MgGeNb2O8 in #8, Mo at the Nb position (site 2 of 2), 1 out of 8 by DFT (r2SCAN) => net spin magnetic moment per cell 1 μB
UOS in #129, Cl at the S position, 1 out of 8 by hybrid DFT (HSE06) => net spin magnetic moment per cell 16.87 μB, highest spin moment of any atom 1.752 μB
orthorhombic InS in Pnnm, Nb substituting for In, 1 in 16 by DFT (PBEsol) (remark: doubtful: the moment doesn't fit the electron count, so bands are partly filled on this k-mesh) => net spin magnetic moment per cell 1.109 μB, highest spin moment of any atom 0.526 μB
InAs, Re at the In position, Re doping level: 3.7% by vdW-DF-cx (remark: doubtful) => net spin magnetic moment per cell 0.500 μB, highest spin moment of any atom 0.225 μB
KCuHfS3 in #63, neutral Cu vacancy, 36-site supercell by r2SCAN+rVV10 (remark: doubtful: the moment doesn't fit the electron count, so bands are partly filled on this k-mesh) => net spin magnetic moment per cell 0.586 μB, highest spin moment of any atom 0.066 μB
LaCu3S3 in #148, Ti at the La position, 1 out of 4 by r2SCAN+D3(BJ) => net spin magnetic moment per cell 1 μB, highest spin moment of any atom 0.950 μB
MgZn3W4O16 in #3, N at the O position (site 8 of 8), 1 out of 32 by DFT (r2SCAN) => net spin magnetic moment per cell 1 μB, highest spin moment of any atom 0.626 μB
MgCd2ZnSe4 in #156, Bi at the Se position (next to 3 Mg and 1 Zn), 1 out of 16 by HLE17 (remark: doubtful) => net spin magnetic moment per cell 1.013 μB
RbLiAg2Br4 in #23, Zn at the Ag position, 1 out of 8 by BLYP => net spin magnetic moment per cell 0.961 μB, highest spin moment of any atom 0.288 μB
CaPb2Br6, Te at the Br position (next to 3 Pb) in a sheet, 1 out of 18 by DFT (LDA) => net spin magnetic moment per cell 1 μB, highest spin moment of any atom 0.613 μB
hexagonal perovskite Ba5Nb4O15, P at the O position (site 3 of 3), 1 out of 15 by DFT (PBEsol) (remark: doubtful) => net spin magnetic moment per cell 0.126 μB, highest spin moment of any atom 0.042 μB
Cd2Zn5S7 in R3m, neutral H interstitial, 42-atom cell by optPBE-vdW (remark: doubtful: the moment doesn't fit the electron count, so bands are partly filled on this k-mesh) => net spin magnetic moment per cell 0.878 μB, highest spin moment of any atom 0.160 μB
RbK3Na2As2 in #156, neutral Rb vacancy, 32-site supercell by DFT (PBEsol) (remark: doubtful) => net spin magnetic moment per cell 0.488 μB, highest spin moment of any atom 0.060 μB
ordered HfS1.25Se0.75 in #156, Nb at the Hf position (site 2 of 4), 1 out of 12 by r2SCAN+rVV10 => net spin magnetic moment per cell 1 μB, highest spin moment of any atom 0.597 μB
K2SrSnBr6 in #146, neutral Br vacancy (site 2 of 2), 30-site supercell by r2SCAN+D3(BJ) => net spin magnetic moment per cell 1 μB, highest spin moment of any atom 0.357 μB
chalcopyrite AgInS2 in I-42d, Zr substituting for Ag, 1 in 10 by DFT (PBEsol) (remark: doubtful: the moment doesn't fit the electron count, so bands are partly filled on this k-mesh) => net spin magnetic moment per cell 2.023 μB, highest spin moment of any atom 0.677 μB